First-principles data

- InAl2P2Bi in Cm: DFT (LDA) G_H 34.11 GPa, Young's modulus E in the Hill approximation 87.57 GPa, Poisson's ratio (Voigt–Reuss–Hill average) 0.283, polycrystalline P-wave velocity 4.779 km s⁻¹, v_t (polycrystal) 2.627 km s⁻¹
- La6As2Se3S in C2: DFT-r2SCAN E_f -2.19 eV per atom